DFT results

beta-Zr$_{2}$O$_{9}$P$_{2}$; r2SCAN meta-GGA; constant-volume temperature coefficient of the bandgap at 300 K -0.59 meV/K; band gap ZPR at fixed lattice parameters -687 meV; electron-phonon renormalization of the band gap at 300 K (fixed lattice) -774 meV